bare Mo(110) vs. a-SiO2 (4.1 OH/nm²), initial uptake of tricarbonyl(cycloheptatriene)molybdenum after the inhibitor ethanol (100 Pa; a layer with a one-molecule gap in each cell wherever it stays), gas-phase precursor at a pressure of 10 Pa by transition-state theory on optB88-vdW//r2SCAN+rVV10 (no better than guessing on published processes) (remark: r2SCAN+rVV10 missed its lab check on sticking probabilities; first steps on ideal surfaces, not a film's selectivity; one patch of a glass that a learned potential made; the limits are for a further step that takes 1 s or no time; the slab has a lower form; this approach missed its lab check on selectivity; uptake on Mo(110) is rough; uptake on SiO2 may be too low) -> lower limit of log10 of the uptake rate on Mo(110) over that on SiO2 (150 °C) -14.3, lower limit of log10 of the uptake rate on Mo(110) over that on SiO2 (250 °C) -10.3, lower limit of log10 of the uptake rate on Mo(110) over that on SiO2 (350 °C) -9.0, upper limit of log10 of the uptake rate on Mo(110) over that on SiO2 (150 °C) -10.6, upper limit of log10 of the uptake rate on Mo(110) over that on SiO2 (250 °C) -6.6, upper limit of log10 of the uptake rate on Mo(110) over that on SiO2 (350 °C) -3.9